Computed values

Compound, Space group, System, Theory, Average volume per atom [Å³ per atom]
CaTe6Zn5, P3m1, -, MACE-MPA-0 (machine-learned potential), 31.9
BaSiS3, C2/m, -, HSE06, 25.6
Hf2S4Se2Sn, Cm, -, r2SCAN+rVV10+SOC, 23.8
Ge2Si3Sn5, R3m, pressure: 3 GPa, PET-MAD-S 1.6 (machine-learned potential), 26.6